Calculations on an As vacancy with extra F near the Ga-terminated GaAs(001)/Al₂O₃ interface (1.7 Å into the GaAs from interface 1, its upper cation-terminated (001) face against Al₂O₃) with DFT-r2SCAN (remark: one site in one model; the defect moves or rebonds away from this site; includes a wider rearrangement of the stack; a lower state of another sort isn't counted; its depth differs with its charge; not checked against measurements) yield an E_B for F relative to F_i 8.4 Å into GaAs (E_F at GaAs VBM, E_B > 0 bound) of 2.14 eV and an E_bind(F) w.r.t. F_i 8.4 Å into GaAs, positive if bound, E_F = E_midgap of GaAs of 2.14 eV.